Compound, Symmetry, Theory, Magnetic moment per atom [Bohr magnetons per atom]
YAl3Ge3, R-3, r²SCAN, 0.00
Ta3SnC, Cmcm, r²SCAN, 0.00
InAgBa2O4, "P4/mmm, No. 123", r²SCAN, 0.00
Al4Ti8C3O, "P-3m1, No. 164", r²SCAN, 0.00